{"formula": "NiOs2Al3", "sg": "Cmmm", "case": "reactions: hydrogen, pH: 0", "xc": "RPBE", "HER limiting potential (RPBE) [V]": -0.38, "RPBE Gibbs free energy of hydrogen adsorption ΔG_H [eV]": -0.38}